formula  case  method  remark  result
SiOCH model surface of methylated a-SiO2 (2.8 Si-CH3/nm², 1.4 OH/nm²)  MoO2Cl2 adsorbed on a full inhibitor layer of acetic acid (bound by AcOH + OH* → C2H3O2* + H2O; 0.7 per nm²), cell footprint 1.45 nm², gas pressure set to 10 Pa  transition-state theory on ωB97M-V//r2SCAN+rVV10  not checked against measurements; one patch of a glass that a learned potential made; the slab may have a lower form; with estimated vibrations  log10 of the equilibrium site occupancy (fraction of sites) by the intact molecule at 400 °C, neglecting reactions -8.9
amorphous InGaZnO4 of low density (5.24 g/cm³)  Ga atom (bonded to 4 O; 2.43 Å from the defect) at interstitial H (charge -1; as a hydroxyl; nearest metals Ga at 2.4 Å, Zn at 2.5 Å, Zn at 2.5 Å, In at 2.6 Å and In at 3.1 Å)  HSE06 on r2SCAN geometries  such values missed their lab check; a learned potential made the glass; metals trap two of the electrons, and in HSE06 such forms are almost never as stable as charge +1; includes a lasting rearrangement of the glass  ⁷¹Ga quadrupole coupling C_Q (eQV_zz/h) 18.5 MHz